DFT results

trigonal platinum diarsenide in P-3m1; r²SCAN+D3(BJ); density of states within about 0.4 eV of the Fermi level: 0.440 states/eV per atom
monoclinic PdAuAg6In4 in Cm; PET-OMat-S (machine-learned potential); volume: 19.1 Å³ per atom
tetragonal Mn6RuPtN2 in P4/mmm, -1.5% biaxial strain parallel to (001); PBE (remark: doubtful); theoretical band gap: 0.00 eV
rhombohedral aluminum carbide in R-3m, +4.5% biaxial strain parallel to (11-20); PBEsol; energy relative to the unstrained cell: 48.00 meV/atom; mean in-plane stress, positive in tension: 13.94 GPa
rhombohedral Ga7P3Sb4 in R3m, uniaxial strain ∥ [0001]: +2%; BLYP+D3(BJ); energy relative to the unstrained cell: 3.559 meV/atom; uniaxial stress, positive in tension: 2.258 GPa
rhombohedral CsO3Cl in R3m; GW (G0W0 from PBE) (remark: doubtful: the step to a band edge, which was taken from another method's bands, may not hold here); theoretical band gap: 8.66 eV
tetragonal CdZn4S5 in I-4m2; PET-MAD-S 1.6 (machine-learned potential); volume: 20.6 Å³ per atom
TiNbO4 in I-4m2, +4.5% uniaxial strain along [001]; PBEsol; volume: 12.4 Å³ per atom